MnCoAl2 (P4/mmm) by r²SCAN => formation energy -0.41 eV per atom
La2MnCrO6 (P-1) by r²SCAN => formation energy -3.08 eV per atom
NaLiV2O6 (C2), no spin by r²SCAN => formation energy -2.51 eV per atom
NaRe2O7 (I4/mmm, tetragonal) by r²SCAN => formation energy -1.74 eV per atom